crystal & space group & system & functional & remark & result \\
\hline
In-Ga-Zn oxide (amorphous, 2:1:1 metal atomic ratio) & - & O atom (bonded to 1 In and 2 Zn; 3.80 Å from the defect) at interstitial H (charge -1; as a hydroxyl; nearest metals In at 2.7 Å, In at 2.8 Å, In at 2.9 Å, Ga at 2.9 Å and Ga at 2.9 Å) & DFT (r2SCAN) & such values missed their lab check; a learned potential made the glass; metals trap two of the electrons, and in HSE06 such forms are almost never as stable as charge +1; includes a lasting rearrangement of the glass; the sign means little, as η is near 1 & ¹⁷O QCC (C_Q) -3.91 MHz; asymmetry parameter of the nuclear quadrupole interaction 0.92 \\
BN & F-43m & La on B's site, neutral, 1e20 defects/cm³ & r2SCAN + T-matrix and Boltzmann transport & this method missed its lab check & κ_lat(200 K) 295 W/mK; κ_lat(400 K) 233 W/mK; κ_lat(600 K) 209 W/mK \\